substitutional Nb on a top-layer Si site of the Si/Ti-terminated C54 TiSi2(131) surface, shortest axis a, longest axis c | rev-vdW-DF2 | Nb z-coordinate relative to the top atoms of the clean slab (positive towards vacuum): -0.06 Å | distance of Nb from the ideal lattice position: 0.12 Å | Nb–Ti nearest-neighbour distance: 2.57 Å | Nb–Si nearest-neighbour distance: 2.64 Å | Bader charge on Nb: 0.14 e | maximum host-atom displacement Δr_max: 0.14 Å
isolated Nb adatom at a close-packed step edge of Ni(100) | RPBE (remark: the same calculation in r2SCAN+rVV10 missed its lab check on metal adatoms; the adatom is metastable, as it's lower once it enters or rearranges the surface) | adatom adsorption energy at the lower step edge, referenced to the isolated atom (negative if bound): -6.216 eV
α-quartz silicon dioxide, As-for-Si substitution paired with a C-for-O substitution, total magnetic moment 0 μB for q = +1 and 1 μB for q = 0 | r2SCAN meta-GGA (remark: it has rearranged away from the named sites; the same atoms are lower as another defect; such barriers missed their lab check, and real ones can be far lower) | classical electron capture barrier at charge +1 from the configuration coordinate diagram: 2.12 eV | Marcus barrier for conduction-band electron capture by the +1 charge state: 1.85 eV | classical barrier to hole trapping by the defect in charge state 0, from configuration-coordinate curves: 0.14 eV | Marcus barrier for valence-band hole capture by the 0 charge state: 0.10 eV
polar orthorhombic hafnia (Pca21, #29), In-for-Hf substitution, charge 0, spin 1/2, about C1 symmetry, nucleus: Hf with 7 O at 2.04 to 2.22 Å, 2.04 Å from the atom with the most spin | DD-PBE0 on HSE06 geometries (remark: a lower, rearranged state exists; the electron may be partly the host's own) | spin-up minus spin-down electron count in the atom's Voronoi cell: -0.018 electrons
reaction IrCp(CO)2* → IrCp(CO)* + CO* on Ir(111) precovered with 5.6 NH per nm², 1.61 nm² surface supercell | optB88-vdW//rev-vdW-DF2 (remark: the same calculation in rev-vdW-DF2 missed its lab check on clean surfaces' barriers; the layer rearranges into a lower form than its reference; the layer has a lower arrangement that the search missed; counts from the reactant's rearranged layer; the top may be too high, as its layer is in a higher form than the reactant's; the search may have missed a lower arrangement of the layer) | activation energy (Ea) relative to the adsorbed reactant state: 0.60 eV
amorphous InGaZnO_x (In/Ga/Zn molar ratio 3/1/1), O atom (bonded to 3 In and 1 Zn; 3.02 Å from the defect) at an O vacancy (charge 0; the missing O was bonded to 3 In and 1 Zn; nearest metals In at 1.8 Å, In at 2.1 Å, Zn at 2.4 Å, In at 2.4 Å and Ga at 2.9 Å) | LAK on r²SCAN geometries (remark: such values missed their lab check; a learned potential made the glass) | ¹⁷O quadrupole coupling C_Q (eQV_zz/h): 3.02 MHz
single Pb atom adsorbed on Ru(10-10) | r²SCAN+rVV10 (remark: this method missed its lab check on metal adatoms; the slab's magnetism may be an artefact) | energy change on adsorbing an isolated atom on the surface (negative if bound): -4.923 eV
amorphous InGaZnO_x (In/Ga/Zn molar ratio 1/1/4), O atom (bonded to 1 Ga and 3 Zn; 2.83 Å from the defect) at an O vacancy holding one H (charge -1; as H on metal; the missing O was bonded to 1 Ga and 2 Zn; nearest metals Ga at 1.6 Å, Zn at 1.7 Å, Zn at 2.3 Å, Zn at 3.1 Å and Zn at 3.2 Å) | r2SCAN meta-GGA (remark: such values missed their lab check; a learned potential made the glass; metals trap two of the electrons, and in HSE06 such forms are almost never as stable as charge +1) | ¹⁷O quadrupole coupling C_Q (eQV_zz/h): 2.52 MHz | ηQ: 0.38
amorphous InGaZnO_x (In/Ga/Zn molar ratio 2/1/2), Ga atom (bonded to 4 O; 3.10 Å from the defect) at interstitial H (charge -1; as H on metal; nearest metals Zn at 1.7 Å, Ga at 2.0 Å, Zn at 2.0 Å, Ga at 3.1 Å and Zn at 3.2 Å) | LAK on r²SCAN geometries (remark: such values missed their lab check; a learned potential made the glass; usually not the lowest form at this charge) | ⁷¹Ga quadrupolar coupling constant C_Q: -7.1 MHz
amorphous In-Ga-Zn oxide (In:Ga:Zn = 3:2:1), O atom (neighbours Ga at 1.89 Å (which has 5 O), In at 2.06 Å (5 O), In at 2.20 Å (5 O); 2.24 Å from the defect) at an O vacancy holding one H (charge -1; as H on metal; the missing O was bonded to 2 In and 1 Ga; nearest metals Ga at 1.9 Å, In at 2.3 Å, In at 2.3 Å, In at 3.3 Å and In at 3.5 Å) | LAK on r²SCAN geometries (remark: such values missed their lab check; a learned potential made the glass; it may ionize in a larger cell; metals trap two of the electrons, and in HSE06 such forms are almost never as stable as charge +1) | ¹⁷O quadrupole coupling C_Q (eQV_zz/h): -3.53 MHz | ηQ: 0.80
the reaction W(C2H4)Cl5* → WCl5* + C2H4* on W(110) | optB88-vdW//rev-vdW-DF2 (remark: the same calculation in rev-vdW-DF2 missed its lab check; the path may rise further; only an estimate, as no saddle converged) | activation energy (Ea) relative to the adsorbed reactant state: 0.01 eV
amorphous In-Zn oxide (In:Zn = 5:1), O atom (bonded to 4 In; 2.88 Å from the defect) at an O vacancy holding one H (charge +1; as H on metal; the missing O was bonded to 4 In; nearest metals In at 2.0 Å, In at 2.4 Å, In at 2.5 Å, In at 2.7 Å and Zn at 3.1 Å) | HSE06 on r²SCAN geometries (remark: such values missed their lab check; a learned potential made the glass; the sign means little, as η is near 1) | ¹⁷O quadrupole coupling C_Q (eQV_zz/h): 2.82 MHz
α-aluminum oxide, Nb-for-Al substitution, total magnetic moment 2 μB for q = 0 and 3 μB for q = -1 | r2SCAN meta-GGA (remark: such values missed their lab check) | Franck–Condon relaxation energy in charge state 0 after a vertical transition from charge state -1: 1.10 eV | dimensionless Huang–Rhys coupling constant S for the defect relaxing in charge state 0 from its charge -1 geometry: 13 | effective phonon frequency ħΩ for charge state 0 in the 0/-1 configuration coordinate diagram: 74 meV | Franck–Condon relaxation energy in charge state -1 after a vertical transition from charge state 0: 1.07 eV | dimensionless Huang–Rhys coupling constant S for the defect relaxing in charge state -1 from its charge 0 geometry: 13 | effective phonon frequency ħΩ for charge state -1 in the 0/-1 configuration coordinate diagram: 71 meV
Si–Ge bond cleavage in SiH(GeH3)(SiH3)-GeH3 (a cluster model of SiGe) by OH⁻ in aqueous solution, 3 additional explicit water molecules, 1 M etchant, associative mechanism | ωB97M-V/SMD//B3LYP-D4 (remark: this method missed its lab check) | Gibbs free energy of the reactant complex relative to the separated reactants at 25 °C: 28.6 kJ mol⁻¹ | ΔG‡(TS1) vs. separated reactants (Si–O formation, 25 °C): 51.9 kJ mol⁻¹ | relative Gibbs energy of intermediate 1 (adduct, 25 °C, separated reactants = 0): 24.2 kJ mol⁻¹ | ΔG(IM2) relative to isolated reactants (bond cleaved, new group on central atom, T = 25 °C): 22.7 kJ mol⁻¹ | ΔG(separated reactants → H-transfer TS3) at 25 °C: 33.1 kJ mol⁻¹ | ΔG(separated reactants → product complex) at 25 °C: -44.1 kJ mol⁻¹
the reaction CH3CH2CH2CH2* → CH3CH2CH2CH* + H* on Co/Si-terminated CoSi2(110) | rev-vdW-DF2 (remark: this method missed its lab check; the barrier may be too low, as DFT didn't follow the whole path) | activation energy (Ea) relative to the adsorbed reactant state: 0.62 eV
adsorbed CH2C(CH2)NH on Al-terminated NiAl(100) | rev-vdW-DF2 | net QTAIM charge on the adsorbate: -1.71 e | adsorption-induced work function change at a coverage of one adsorbate per 1.0 nm²: -0.56 eV | ω_max of the adsorbate (harmonic): 3295 cm^-1
rutile TiO2 with 2 Ti replaced by Sc and 1 oxygen vacancy in a supercell of 8 formula units, lowest arrangement found, (110) film clamped to the lattice of IrO2, space group Imm2, the ideal rutile cell's axes a ≤ b | r²SCAN+rVV10 (remark: not checked against measurements; for one orientation of the dopants; the film keeps a shear from its dopants' order) | length of lattice vector a: 4.547 Å | b lattice parameter: 4.547 Å | unit-cell dimension c: 3.163 Å
acetylacetone (enol) adsorbed on bare tetragonal SrTiO3(001), SrO-ended, coverage 0.83 per nm², intact | HSE06-D3//r²SCAN+rVV10 (remark: the real surface's reconstruction is left out; at best metastable, as a reacted form is lower in r2SCAN+rVV10; a bond of the surface opens) | adsorption energy (negative if bound): -2.16 eV
β-silicon nitride, Al-for-Si substitution paired with Si on the N site, most stable geometry for each charge state | DD-r²SCAN (remark: the pair may not be bound; not checked against measurements) | lowest principal value of the force dipole tensor at defect charge q = 0 (positive when it dilates the crystal): 13.5 eV | P2 (q = 0), elastic dipole tensor eigenvalue with P1 ≤ P2 ≤ P3 (positive for expansion): 37.3 eV | maximum eigenvalue of the elastic dipole tensor Pij for q = 0 (positive = expansive): 42.2 eV
Al2Y (Fd-3m), interstitial O next to a vacancy of Y | LAK + defect scattering theory (remark: not checked against measurements) | specific residual resistivity (dilute limit): 55.7 μΩ cm per at.%
gaseous Mo(SiH3O)(acac)2(OH), acac: acetylacetonate | r²SCAN-D4//ωB97X-D3(BJ) (remark: the singlet is spin-contaminated, so the true gap may be twice this) | singlet–triplet energy difference (singlet minus triplet): 36.8 kJ mol⁻¹
aqueous cleavage of the Si-O bond of Si(OH)3-OB(OH)3⁻ (a cluster model of borosilicate glass) by H3PO4 with H3O⁺, associative (A) path, second alternative to the lowest found, 3 added explicit waters, 1 M preassembled etchant | ωB97M-V/C-PCM//B3LYP-D4 (remark: this method missed its lab check) | maximum Gibbs energy rise from the reactants or any minimum to a later transition state at 25 °C: 56.3 kJ mol⁻¹
wurtzite aluminum nitride (P63mc, #186), B-for-Al substitution paired with a S-for-N substitution, charge 0, spin 1/2, about Cs symmetry, nucleus: Al with 4 N at 1.86 to 1.90 Å, 4.81 Å from the atom with the most spin, mean of 2 alike | DD-PBE0 on HSE06 geometries (remark: this charge is never the stable one; the isotropic part lacks core polarization) | ²⁷Al isotropic hyperfine coupling constant: 20.3 MHz | b(²⁷Al) = (A∥ − A_iso)/2: 0.83 MHz
HiPr-amd adsorbed on Al/Cu-terminated η2-CuAl(001) (axes b < c < a), HiPr-amd: N,N'-diisopropylacetamidine | rev-vdW-DF2 (remark: this method missed its lab check) | adsorption energy E_ads (negative = bound): -1.96 eV | formation energy relative to CH4(g), NH3(g) and H2(g): 4.73 eV